InSc5N6 (space group C2/m), (100) surface plane, 6.8 Å film
functional: r2SCAN
mean distance to the nearest neighbour: 2.224 Å
distance between the film's outermost nuclei: 4.598 Å
shortest distance between two atoms: 2.203 Å

CoYSrO4 (space group I4mm), (100) surface plane, 3.7 Å film
functional: PBEsol
mean distance to the nearest neighbour: 2.002 Å
distance between the film's outermost nuclei: 2.569 Å
shortest distance between two atoms: 1.856 Å